Simulation summary

formula  space group  functional  result
V2NbCN2  Immm  PBEsol  volume 9.3 Å³ per atom
monoclinic ordered In0.125Ga0.875P0.625As0.375  Cm  PBE  hole mass (harmonic mean over directions) 0.131 m_e